## W2V2S2Te5Se (space group Cm, no. 8)
PBEsol+DMFT results
highest long-lived on-site d-electron moment in the paramagnetic (PM) phase: 0.363 Bohr magnetons
largest instantaneous d-shell magnetic moment: 1.888 Bohr magnetons
QP mass enhancement: 1.197

## CoSn4 (space group P4/nbm)
PBEsol+DMFT results
highest long-lived on-site d-electron moment in the paramagnetic (PM) phase: 0.157 Bohr magnetons
largest instantaneous d-shell magnetic moment: 1.368 Bohr magnetons
QP mass enhancement: 1.204

## copper(II) molybdate (CuMoO4) (space group Cmcm, no. 63), (110) facet, 14.4 Å slab
PBEsol+DMFT results
highest long-lived on-site d-electron moment in the paramagnetic (PM) phase: 0.945 Bohr magnetons
largest instantaneous d-shell magnetic moment: 1.611 Bohr magnetons

## Hf5MnRh4 (space group P4/mmm)
PBEsol+DMFT results
highest long-lived on-site d-electron moment in the paramagnetic (PM) phase: 0.116 Bohr magnetons
largest instantaneous d-shell magnetic moment: 1.754 Bohr magnetons
QP mass enhancement: 1.087

## MnPdNi4 (space group F-43m), neutral Pd vacancy, 24-atom cell
PBEsol+DMFT results
highest long-lived on-site d-electron moment in the paramagnetic (PM) phase: 3.879 Bohr magnetons
largest instantaneous d-shell magnetic moment: 3.982 Bohr magnetons

## Fe5Al4Si (space group P4/mmm, no. 123), neutral Si-on-Al antisite (SiAl) (8-fold site), 40-atom supercell
PBEsol+DMFT results
highest long-lived on-site d-electron moment in the paramagnetic (PM) phase: 0.557 Bohr magnetons
largest instantaneous d-shell magnetic moment: 1.711 Bohr magnetons

## Mo2VSe6 (space group Cm, no. 8), neutral Mo vacancy (Vac_Mo) (site 2 of 2), 27-atom supercell
PBEsol+DMFT results
highest long-lived on-site d-electron moment in the paramagnetic (PM) phase: 0.403 Bohr magnetons
largest instantaneous d-shell magnetic moment: 1.861 Bohr magnetons

## Y2Fe3RuAs2P2 (space group C2, no. 5)
PBEsol+DMFT results
highest long-lived on-site d-electron moment in the paramagnetic (PM) phase: 0.254 Bohr magnetons
largest instantaneous d-shell magnetic moment: 1.703 Bohr magnetons
QP mass enhancement: 1.272

## Fe7Pt3Ni2 (space group P2/m, no. 10), neutral Ni vacancy (VNi), 24-atom supercell
PBEsol+DMFT results
highest long-lived on-site d-electron moment in the paramagnetic (PM) phase: 2.405 Bohr magnetons
largest instantaneous d-shell magnetic moment: 2.695 Bohr magnetons

## WMn2Si(110) surface (space group Fm-3m, no. 225), 6.1 Å slab
PBEsol+DMFT results
highest long-lived on-site d-electron moment in the paramagnetic (PM) phase: 0.954 Bohr magnetons
largest instantaneous d-shell magnetic moment: 2.166 Bohr magnetons
QP mass enhancement: 1.808

## NaMnBi (space group P4/nmm, no. 129), Ge on the Bi site (GeBi), 1 out of 8
PBEsol+DMFT results
highest long-lived on-site d-electron moment in the paramagnetic (PM) phase: 4.619 Bohr magnetons
largest instantaneous d-shell magnetic moment: 4.663 Bohr magnetons

## TaCo3(10-10) surface (space group P6_3/mmc, no. 194), 8.8 Å slab
PBEsol+DMFT results
highest long-lived on-site d-electron moment in the paramagnetic (PM) phase: 0.781 Bohr magnetons
largest instantaneous d-shell magnetic moment: 1.579 Bohr magnetons
QP mass enhancement: 1.821

## VRh4Pt4 (space group I4/mmm, no. 139)
PBEsol+DMFT results
highest long-lived on-site d-electron moment in the paramagnetic (PM) phase: 0.114 Bohr magnetons
largest instantaneous d-shell magnetic moment: 1.827 Bohr magnetons
QP mass enhancement: 1.133

## VAu6Cu (space group Pmmm, no. 47)
PBEsol+DMFT results
highest long-lived on-site d-electron moment in the paramagnetic (PM) phase: 3.266 Bohr magnetons
largest instantaneous d-shell magnetic moment: 3.435 Bohr magnetons

## Sc4CoZnGa2 (space group R-3m, no. 166), neutral Co-on-Zn antisite (CoZn), 32-atom supercell
PBEsol+DMFT results
highest long-lived on-site d-electron moment in the paramagnetic (PM) phase: 0.896 Bohr magnetons
largest instantaneous d-shell magnetic moment: 1.629 Bohr magnetons

## Y2CoAg (space group P4/mmm, no. 123), Al on the Co site (AlCo), 1 out of 8
PBEsol+DMFT results
highest long-lived on-site d-electron moment in the paramagnetic (PM) phase: 0.568 Bohr magnetons
largest instantaneous d-shell magnetic moment: 1.519 Bohr magnetons

## Heusler ScCo2Sn, Lu on the Sc site (LuSc), 1 out of 8
PBEsol+DMFT results
highest long-lived on-site d-electron moment in the paramagnetic (PM) phase: 0.479 Bohr magnetons
largest instantaneous d-shell magnetic moment: 1.425 Bohr magnetons

## Ir5Co4(110) surface (space group I4/mmm, no. 139), 11.0 Å slab
PBEsol+DMFT results
remark: not the ground state
highest long-lived on-site d-electron moment in the paramagnetic (PM) phase: 1.052 Bohr magnetons
largest instantaneous d-shell magnetic moment: 1.740 Bohr magnetons
QP mass enhancement: 1.906

## VB2F8 (space group C2/m, no. 12)
PBEsol+DMFT results
highest long-lived on-site d-electron moment in the paramagnetic (PM) phase: 2.988 Bohr magnetons
largest instantaneous d-shell magnetic moment: 3.000 Bohr magnetons

## Pt2Al3 (space group P-3m1, no. 164), Fe on the Al site (FeAl) (6-fold site), 1 out of 18
PBEsol+DMFT results
highest long-lived on-site d-electron moment in the paramagnetic (PM) phase: 3.120 Bohr magnetons
largest instantaneous d-shell magnetic moment: 3.240 Bohr magnetons

## Ag2CrO2(10-10) surface (space group P-3m1, no. 164), 10.1 Å slab
PBEsol+DMFT results
highest long-lived on-site d-electron moment in the paramagnetic (PM) phase: 2.900 Bohr magnetons
largest instantaneous d-shell magnetic moment: 3.052 Bohr magnetons

## Fe2Pt9Ag (space group P4/mmm, no. 123)
PBEsol+DMFT results
highest long-lived on-site d-electron moment in the paramagnetic (PM) phase: 2.895 Bohr magnetons
largest instantaneous d-shell magnetic moment: 3.041 Bohr magnetons

## orthorhombic CuGeO3 (space group Pmma), C substituting for Ge, 1 in 6
PBEsol+DMFT results
remark: not the ground state
highest long-lived on-site d-electron moment in the paramagnetic (PM) phase: 0.863 Bohr magnetons
largest instantaneous d-shell magnetic moment: 0.941 Bohr magnetons

## NbCo4Al (space group F-43m, no. 216), vanadium on the Nb site, 1 out of 4
PBEsol+DMFT results
highest long-lived on-site d-electron moment in the paramagnetic (PM) phase: 0.280 Bohr magnetons
largest instantaneous d-shell magnetic moment: 1.956 Bohr magnetons